First-principles data

bismuth sulfide (R-3m, no. 166), keeping the Bi2Se3 lattice | GW (G0W0@PBEsol) | theoretical energy gap 1.16 eV [observed: unstrained Bi2S3 (orthorhombic, Pnma): band gap = 1.3 eV]